Formula & System & Functional & Remark & Segregation energy at the most favorable site relative to the corresponding bulk NiAl site, negative if segregating [eV] \\
\hline
Al-site Zn in the Σ5 (310)/[001] symmetric tilt GB of NiAl with the CsCl structure & 1.29 solute atoms per nm² & RPBE & not checked against measurements & -0.29 \\